First-principles data

* orthorhombic Ga5InSc6 (Immm), point defect V_Sc^{×} (next to 6 Ga, 2 In and 6 Sc), 24-atom cell, from the pure elements: r²SCAN energy of formation 1.0 eV
* tetragonal Al3MoRu4 (P4/mmm), point defect V_Al^{×} (site 1 of 3), 32-atom cell, from the pure elements: LDA (remark: doubtful: it includes the strain energy of another functional's geometry) energy of formation 4.4 eV
* tetragonal BaMg2PtSi (I4mm), point defect V_Mg^{×}, 25-atom cell, from the pure elements: HSE06 (remark: doubtful: it includes the strain energy of another functional's geometry) energy of formation 2.0 eV
* rhombohedral HfS6VZr (R3), point defect Hf_i^{×}, 36-atom cell, from the pure elements: PET-OMat-S (machine-learned potential) (remark: doubtful: it includes the strain energy of another functional's geometry) energy of formation -3.9 eV
* Ag9Ga2Sn (P4/mmm), neutral Ga vacancy, 24-atom cell, from the pure elements: r²SCAN (remark: doubtful) energy of formation 0.4 eV
* orthorhombic As5Ga3In5P3 (Pmm2), point defect V_In^{×} (next to 3 As and 1 P), 32-atom cell, from the pure elements: PET-OMat-S (machine-learned potential) energy of formation 3.1 eV
* triclinic Cd2HgS4Zn (P1), point defect V_Hg^{×}, 32-atom cell, from the pure elements: r²SCAN+rVV10 energy of formation 3.2 eV
* tetragonal AlCa2Rh3Si4 (P-4m2), point defect V_Ca^{×}, 30-atom cell, from the pure elements: r²SCAN energy of formation 3.6 eV
* monoclinic MoS8TaW2 (Cm), point defect Mo_W^{×} (site 2 of 2), 24-atom cell, from the pure elements: r²SCAN (remark: doubtful: it includes the strain energy of another functional's geometry) energy of formation -0.2 eV
* Pd2SbTe3 (P-3), neutral Pd-on-Sb antisite, 36-atom cell, from the pure elements: PET-OMat-S (machine-learned potential) energy of formation 0.5 eV
* tetragonal AlO6TaZr (P42nm), point defect O_i^{×}, 36-atom cell, from the pure elements: r²SCAN+D3(BJ)-ATM (remark: doubtful: it includes the strain energy of another functional's geometry) energy of formation 1.3 eV
* Ta2Sn3SSe9 (P3m1), neutral Ta vacancy (site 1 of 2), 45-atom cell, from the pure elements: HSE06+D3(BJ) (remark: doubtful: it includes the strain energy of another functional's geometry) energy of formation 3.7 eV